{"formula": "InAlSb2", "sg": "Pmn2_1", "xc": "DFT (PBEsol)", "unit-cell parameter a [Å]": 4.473, "b-axis lattice constant [Å]": 7.733, "c-axis lattice parameter [Å]": 7.351, "density [g/cc]": 5.033, "average nearest-neighbor distance [Å]": 2.701, "shortest In–neighbor distance in the first coordination shell [Å]": 2.793}
{"formula": "iron(II) selenide (FeSe)", "case": "atomically thin sheet, +0.8% in-plane biaxial strain", "xc": "DFT (PBEsol)", "remark": "doubtful; without LO-TO splitting", "top zone-centre optical mode [cm⁻¹]": 342}
{"formula": "Ge3SiO8", "sg": "C2/m", "xc": "r2SCAN meta-GGA", "unit-cell parameter a [Å]": 8.696, "b-axis lattice constant [Å]": 5.657, "c-axis lattice parameter [Å]": 4.362, "density [g/cc]": 5.788, "average nearest-neighbor distance [Å]": 1.823, "β (conventional cell) [degrees]": 90.18}
{"formula": "Zn4SSe3", "sg": "Cm", "xc": "HSE06@PBE", "calculated minimum vertical band gap [eV]": 2.546}
{"formula": "Pb5SnSe6", "sg": "P2/m", "case": "-0.8% (010) biaxial strain", "xc": "DFT (PBE)", "total energy per atom referenced to zero strain [meV/atom]": 1.064, "average in-plane stress (tensile positive) [GPa]": -0.723}
{"formula": "In2AlAs2Sb", "sg": "Imm2", "xc": "r2SCAN+rVV10", "calculated minimum vertical band gap [eV]": 0.429}
{"formula": "NiRhCl6", "sg": "C2", "xc": "PBE+D3(BJ)", "ΔE_f [eV/atom]": -0.67}
{"formula": "CeAgSn", "sg": "P6_3mc", "xc": "PBE+D3", "remark": "doubtful", "D(E) averaged from about 0.2 eV below to about 0.2 eV above E_F [states/eV per atom]": 2.434, "spin polarisation in the vicinity of the Fermi level [%]": 93.19}
{"formula": "β-TaNO", "case": "uniaxially strained by +3% along [100]", "xc": "DFT (PBE)", "d_max from O to its first coordination shell [Å]": 2.147, "mean ε_trans [%]": -0.742}
{"formula": "NbSSe", "case": "sheet, +1.5% biaxial strain in its plane", "xc": "DFT (PBEsol)", "average nearest-neighbor distance [Å]": 2.510, "distance between the outermost atomic planes [Å]": 3.187, "shortest S–neighbor distance in the first coordination shell [Å]": 2.461, "d_max from S to its first coordination shell [Å]": 2.461}
{"formula": "WMoN2", "sg": "Pmm2", "case": "uniaxially strained by +0.75% along [100]", "xc": "WC", "D(E) averaged from about 0.2 eV below to about 0.2 eV above E_F [states/eV per atom]": 0.527, "Fermi velocity averaged over the Fermi surface [10⁵ m/s]": 5.351}
{"formula": "SnMoSSe3", "sg": "P3m1", "xc": "rVV10", "ΔE_f [eV/atom]": -0.27}